DFT results

the Sc-Co-Rh-Sn compound Sc₂CoRh₃Sn₂ in No. 69 (+3% uniaxial strain along [100], other dimensions held) was studied in r2SCAN meta-GGA, where its mean distance to the nearest neighbour equals 2.788 Å, its shortest distance from Rh to its first shell of neighbours equals 2.788 Å and its longest distance from Rh to its first shell of neighbours equals 3.035 Å.
Within HSE06+D3, zirconium sulfide (ZrS₃) in No. 63 (at 1.5 GPa) is found to have a lattice constant a of 5.069 Å, a lattice constant b of 17.99 Å, a lattice constant c of 3.602 Å, a density of 3.789 g/cm³, a mean distance to the nearest neighbour of 2.320 Å and a shortest distance from Zr to its first shell of neighbours of 2.589 Å. Experimentally, ZrS3 (monoclinic, P21/m) at ambient pressure has a density of 3.66 g/cm³ (298 K).
Within r2SCAN meta-GGA, the Zr-Ti-Pd compound Zr₃TiPd₁₂ in No. 164 is found to have a volume of 15.7 Å³/atom.
Within rev-vdW-DF2, Cu₂As₂O₂SSe in No. 99 is found to have a density of states within about 0.2 eV of the Fermi level of 0.147 states/eV per atom.
C₁₈H₁₂CuS₁₂ in No. 2 was studied in rVV10, where its energy of formation equals 0.00 eV/atom.
Within TASK, kotulskite (PdTe) in P63/mmc is found to have a density of states within about 0.2 eV of the Fermi level of 0.484 states/eV per atom and a mean Fermi velocity of 6.127 10⁵ m/s.
GeCl3 in R-3 (at 4 GPa) was studied in r²SCAN+D3(BJ), where its median energy of the optical transitions equals 9.073 eV.
Within r2SCAN meta-GGA, SrAlB2O6 in R-3 (at 2 GPa) is found to have a calculated band gap of 0.00 eV.